With DFT (r2SCAN), we obtain for intermetallic Nd$_{3}$NiGa$_{10}$ in Pmmm, no. 47 an intraband plasma frequency of 3.58 eV, a Fermi velocity v$_{F}$ (rms) of 6.37 ×10⁵ m/s, a ρ$_{0}$ × λ of 25.8 ×10⁻¹⁶ Ω m², an ω$_{p}$,min of 2.12 eV, a maximum plasma energy ħω_p of 4.13 eV and a product of resistivity and electron mean free path along the most favourable axis of 19.2 ×10⁻¹⁶ Ω m². With DFT (r2SCAN), we obtain for intermetallic Sr$_{3}$Au$_{2}$Al$_{3}$ in Cmcm, no. 63 an intraband plasma frequency of 3.42 eV, a Fermi velocity v$_{F}$ (rms) of 4.45 ×10⁵ m/s, a ρ$_{0}$ × λ of 20.8 ×10⁻¹⁶ Ω m², an ω$_{p}$,min of 2.38 eV, a maximum plasma energy ħω_p of 3.89 eV and a product of resistivity and electron mean free path along the most favourable axis of 14.8 ×10⁻¹⁶ Ω m². With DFT (r2SCAN), we obtain for Ir$_{2}$Ca$_{2}$Si$_{2}$C in C2/m, no. 12 an intraband plasma frequency of 2.91 eV, a Fermi velocity v$_{F}$ (rms) of 3.30 ×10⁵ m/s, a ρ$_{0}$ × λ of 21.6 ×10⁻¹⁶ Ω m², an ω$_{p}$,min of 2.01 eV, a maximum plasma energy ħω_p of 3.47 eV and a product of resistivity and electron mean free path along the most favourable axis of 15.2 ×10⁻¹⁶ Ω m². Calculations on intermetallic Y$_{2}$Ag$_{7}$ in Cmcm, no. 63 with DFT (r2SCAN) yield an intraband plasma frequency of 3.36 eV, a Fermi velocity v$_{F}$ (rms) of 3.60 ×10⁵ m/s, a ρ$_{0}$ × λ of 17.8 ×10⁻¹⁶ Ω m², an ω$_{p}$,min of 2.80 eV, a maximum plasma energy ħω_p of 3.76 eV and a product of resistivity and electron mean free path along the most favourable axis of 15.4 ×10⁻¹⁶ Ω m². Calculations on intermetallic MoAl in P4/nmm, no. 129 with DFT (r2SCAN) yield an intraband plasma frequency of 4.64 eV, a Fermi velocity v$_{F}$ (rms) of 5.40 ×10⁵ m/s, a ρ$_{0}$ × λ of 13.0 ×10⁻¹⁶ Ω m², an ω$_{p}$,min of 3.38 eV, a maximum plasma energy ħω_p of 5.16 eV and a product of resistivity and electron mean free path along the most favourable axis of 10.8 ×10⁻¹⁶ Ω m². Calculations on Rh$_{4}$Ca$_{2}$Sb$_{3}$As in P$\bar{4}$m2, no. 115 with DFT (r2SCAN) yield an intraband plasma frequency of 3.50 eV, a Fermi velocity v$_{F}$ (rms) of 4.15 ×10⁵ m/s, a ρ$_{0}$ × λ of 17.7 ×10⁻¹⁶ Ω m², an ω$_{p}$,min of 1.57 eV, a maximum plasma energy ħω_p of 4.14 eV and a product of resistivity and electron mean free path along the most favourable axis of 12.8 ×10⁻¹⁶ Ω m². Calculations on the calcium palladium phosphide Ca$_{3}$Pd$_{2}$P$_{4}$ in C2/m, no. 12 with DFT (r2SCAN) yield an intraband plasma frequency of 3.47 eV, a Fermi velocity v$_{F}$ (rms) of 5.12 ×10⁵ m/s, a ρ$_{0}$ × λ of 24.4 ×10⁻¹⁶ Ω m², an ω$_{p}$,min of 1.81 eV, a maximum plasma energy ħω_p of 4.79 eV and a product of resistivity and electron mean free path along the most favourable axis of 15.5 ×10⁻¹⁶ Ω m². With DFT (r2SCAN), we obtain for intermetallic CrNiRuRh in Pmmm, no. 47 an intraband plasma frequency of 4.93 eV, a Fermi velocity v$_{F}$ (rms) of 3.80 ×10⁵ m/s, a ρ$_{0}$ × λ of 8.51 ×10⁻¹⁶ Ω m², an ω$_{p}$,min of 4.61 eV, a maximum plasma energy ħω_p of 5.15 eV and a product of resistivity and electron mean free path along the most favourable axis of 7.96 ×10⁻¹⁶ Ω m². Calculations on intermetallic Sr$_{2}$Ca$_{6}$IrAu in Fm$\bar{3}$m, no. 225 with DFT (r2SCAN) yield an intraband plasma frequency of 3.09 eV, a Fermi velocity v$_{F}$ (rms) of 4.53 ×10⁵ m/s and a ρ$_{0}$ × λ of 25.1 ×10⁻¹⁶ Ω m². Calculations on intermetallic Ca$_{2}$Au$_{2}$In in P4/mbm, no. 127 with DFT (r2SCAN) yield an intraband plasma frequency of 4.79 eV, a Fermi velocity v$_{F}$ (rms) of 6.30 ×10⁵ m/s, a ρ$_{0}$ × λ of 14.6 ×10⁻¹⁶ Ω m², an ω$_{p}$,min of 4.76 eV, a maximum plasma energy ħω_p of 4.85 eV and a product of resistivity and electron mean free path along the most favourable axis of 14.3 ×10⁻¹⁶ Ω m². Calculations on intermetallic LaPdCu in C2/m, no. 12 with DFT (r2SCAN) yield an intraband plasma frequency of 3.53 eV, a Fermi velocity v$_{F}$ (rms) of 4.05 ×10⁵ m/s, a ρ$_{0}$ × λ of 17.8 ×10⁻¹⁶ Ω m², an ω$_{p}$,min of 3.23 eV, a maximum plasma energy ħω_p of 3.91 eV and a product of resistivity and electron mean free path along the most favourable axis of 14.6 ×10⁻¹⁶ Ω m². With DFT (r2SCAN), we obtain for La3Pd3Ga in C2/m an intraband plasma frequency of 2.72 eV, a Fermi velocity v$_{F}$ (rms) of 2.91 ×10⁵ m/s, a ρ$_{0}$ × λ of 21.0 ×10⁻¹⁶ Ω m², an ω$_{p}$,min of 2.24 eV, a maximum plasma energy ħω_p of 3.16 eV and a product of resistivity and electron mean free path along the most favourable axis of 16.0 ×10⁻¹⁶ Ω m². Calculations on the strontium rhodium antimonide Sr$_{2}$Rh$_{3}$Sb$_{2}$ in C2/m, no. 12 with DFT (r2SCAN) yield an intraband plasma frequency of 2.95 eV, a Fermi velocity v$_{F}$ (rms) of 3.82 ×10⁵ m/s, a ρ$_{0}$ × λ of 25.1 ×10⁻¹⁶ Ω m², an ω$_{p}$,min of 1.04 eV, a maximum plasma energy ħω_p of 3.77 eV and a product of resistivity and electron mean free path along the most favourable axis of 15.9 ×10⁻¹⁶ Ω m². With DFT (r2SCAN), we obtain for the nickel palladium germanide Ni$_{2}$PdGe$_{4}$ in R$\bar{3}$m, no. 166 an intraband plasma frequency of 6.36 eV, a Fermi velocity v$_{F}$ (rms) of 8.87 ×10⁵ m/s, a ρ$_{0}$ × λ of 10.9 ×10⁻¹⁶ Ω m², an ω$_{p}$,min of 4.26 eV, a maximum plasma energy ħω_p of 7.18 eV and a product of resistivity and electron mean free path along the most favourable axis of 8.57 ×10⁻¹⁶ Ω m². Calculations on Bi$_{2}$SbTe$_{3}$ in P$\bar{3}$m1, no. 164 with r2SCAN+rVV10 yield an intraband plasma frequency of 0.46 eV, a Fermi velocity v$_{F}$ (rms) of 3.58 ×10⁵ m/s, a ρ$_{0}$ × λ of 902 ×10⁻¹⁶ Ω m², an ω$_{p}$,min of 0.31 eV, a maximum plasma energy ħω_p of 0.52 eV and a product of resistivity and electron mean free path along the most favourable axis of 728 ×10⁻¹⁶ Ω m². Calculations on intermetallic VW$_{5}$Al$_{2}$ in P$\bar{4}$m2, no. 115 with DFT (r2SCAN) yield an intraband plasma frequency of 3.45 eV, a Fermi velocity v$_{F}$ (rms) of 4.65 ×10⁵ m/s, a ρ$_{0}$ × λ of 19.8 ×10⁻¹⁶ Ω m², an ω$_{p}$,min of 3.45 eV, a maximum plasma energy ħω_p of 3.46 eV and a product of resistivity and electron mean free path along the most favourable axis of 19.6 ×10⁻¹⁶ Ω m².